Computed values

NiCuAl (space group Cm, #8) (uniaxial [001] strain of +2.4%, laterally clamped) was studied in MACE-MPA-0 (machine-learned potential), where its E$_{strained}$ − E$_{unstrained}$ equals 4.707 meV per atom and its longitudinal stress in uniaxial tension (+) or compression (−) equals 4.906 GPa.